Q: What does vdW-DF-cx give for rhombohedral MgHg2 [R3m]?
A: The formation energy is -0.14 eV per atom.
As measured, MgHg2 (I4/mmm) has a formation enthalpy of -60.5 kJ/mol (298 K, Knudsen effusion mass spectrometry).